{"formula": "zinc-blende GaP", "sg": "F-43m", "case": "O on P's site next to Zn on Ga's site, charge -1, spin 1/2, about Cs symmetry, nucleus: Ga with 3 P at 2.38 to 2.39 Å, with the most spin", "xc": "r²SCAN on HSE06 geometries", "remark": "this charge is never the stable one; the isotropic part lacks core polarization; in a test radical the isotropic part was over 25% off the all-electron value", "gallium-69 contact hyperfine constant [MHz]": 2130, "Ga-69 dipolar hyperfine constant A_dip (A∥ = A_iso + 2A_dip) [MHz]": 73.2}
{"formula": "hydroxylated (001) face of monoclinic-phase HfO2 bearing 7.6 bridging OH groups per square nanometer", "case": "surface O atom (bonded to 2 Hf, and to C of the adsorbate; 0.1 Å below the adsorbate-free surface's top heavy atom) beside reacted hexafluorobutadiene (turned into C4HF6 (with H from the slab, on Hf and O)), surface coverage 0.95 nm⁻²", "xc": "r²SCAN ΔSCF on r²SCAN+rVV10 geometries", "remark": "its lab check passed, but had no case like this; other products may be lower", "binding energy Eb of the oxygen 1s level with respect to the vacuum level of the surface without adsorbates (calibrated to one measured line) [eV]": 537.89, "XPS chemical shift of O 1s from the substrate component [eV]": 2.59, "O 1s BE shift from the substrate line (initial-state part only) [eV]": 1.55, "core-hole screening contribution to the O 1s BE shift relative to the substrate signal [eV]": 1.04}
{"formula": "the reaction SiClF3* → SiF3* + Cl* on Co/Si-terminated CoSi2(110)", "xc": "harmonic transition-state theory on r²SCAN+rVV10//rev-vdW-DF2", "remark": "the same calculation in rev-vdW-DF2 missed its lab check on barriers", "lg(k_fwd/s⁻¹) at 200 °C": 5.8, "lg(k_fwd/s⁻¹) at 300 °C": 6.8, "lg(k_fwd/s⁻¹) at 400 °C": 7.6, "log10 of the backward rate constant in site⁻¹ s⁻¹ at 300 °C and unit coverages": -0.7, "log₁₀ of the surface reaction probability per collision from the gas phase at 300 °C": -5.8}
{"formula": "interstitial H near the a-Y2O3/a-SiO2 interface", "case": "1.3 Å inside a-SiO2 from interface 1, coordinated by 1 O (q = +1) or 1 Si (q = -1)", "xc": "r²SCAN", "remark": "one site in one model; shallow levels aren't counted; includes a wider rearrangement of the stack", "stable charge state at the a-Y2O3 VBM [e]": 1, "charge state of lowest formation energy at the conduction band minimum of amorphous Y2O3 [e]": -1}
{"formula": "hydroxylated α-quartz SiO2(0001) with 9.7 geminal Si–OH per nm²", "case": "band of the Si-O stretch of OH bonded to Si (3 modes per cell) at the reacting site before the step O-H* + SiMe3(NMe2) → O-SiMe3* + HNMe2, cell area 1.4 nm²", "xc": "PBEsol", "remark": "not checked against measurements; less sure, as it couples to atoms that were held", "IR intensity per cell with the field normal to the surface [km/mol]": 77}
{"formula": "an extra W atom in amorphous SiO2 of ordinary density, built by bond switching", "case": "mean over cells' lowest sites", "xc": "PBEsol on r²SCAN geometries", "remark": "not checked against measurements; the glass is a bond-switching model", "charge-state transition level (3+/2+) referenced to the VBM [eV]": 0.60}
{"formula": "Al7BN8", "sg": "Cm", "case": "point defect P_N, ordered alloy, 2a site coordinated by 1 B and 3 Al at an average distance of 1.83 Å, under the growth conditions most favorable for this defect, Δμ_P = 0 eV and Δμ_N = -1.76 eV relative to the elemental phases", "xc": "r²SCAN with HSE06 band edges", "remark": "an unsure finite-size correction; the host itself is unstable; the chemical potentials are unsure; not checked against measurements", "formation energy E_f of the defect with charge +6 for a Fermi level at the top of the valence band [eV]": -4.38}
{"formula": "bare, unpassivated (-111) surface of the monoclinic polymorph of ZrO2", "case": "Cl atom (bonded to Ta, and to Zr of the surface; one of 2 alike) of intact adsorbed TaCl5, surface coverage 0.75 nm⁻²", "xc": "PBEsol ΔSCF on r²SCAN+rVV10 geometries", "remark": "not checked against measurements", "core-level Cl 2p3/2 binding-energy shift relative to Cl bonded to Ta in gaseous TaCl5, a mean over 5 such atoms [eV]": -2.09}
{"formula": "adsorbate-free hexagonal La2O3(0001)", "case": "band of the antisymmetric C-H stretch of CH3 bonded to Si (the lower in wavenumber of 2 such; 5 modes per cell) at the reacting site after the step SiMe3(NMe2) → SiMe3* + NMe2*, cell area 1.2 nm²", "xc": "r²SCAN+rVV10", "remark": "such values missed their lab check in r2SCAN+rVV10; the product may have lower forms", "harmonic freq. (intensity-weighted avg.) [1/cm]": 3069, "ν_anh (Morse estimate) [1/cm]": 2941, "harmonic wavenumber ν̃ of the deuterated analogue (D instead of H) [1/cm]": 2269}
{"formula": "thermal ALD of Ir on Ir(111) using Ir(hfac)(CO)2 followed by N2H4", "case": "doses: 10 Pa for 2 s then 100 Pa for 10 s, with 5 s purges, hfac: hexafluoroacetylacetonate", "xc": "a mean-field microkinetic model on optB88-vdW//rev-vdW-DF2 (worse than guessing on published processes)", "remark": "this model missed its lab check; the model has no sink for the precursor's carbon, so any that stays limits growth", "T_min of the ALD window (scan range 50–400 °C) [°C]": 375}